Computed values

Q: What does r2SCAN meta-GGA give for an O atom (bonded to 1 Ga and 3 Zn; 3.07 Å from the defect) at an O vacancy (charge +2; the missing O was bonded to 1 In, 1 Ga and 2 Zn; nearest metals In at 2.2 Å, Ga at 2.4 Å, Zn at 2.4 Å, Zn at 2.5 Å and In at 3.6 Å) in amorphous InGaZnO4 quenched at 270 K/ps (remark: such values missed their lab check; a learned potential made the glass; the sign means little, as η is near 1)?
A: The ¹⁷O quadrupolar coupling constant C_Q is -3.03 MHz and the quadrupolar asymmetry parameter ηQ is 0.94.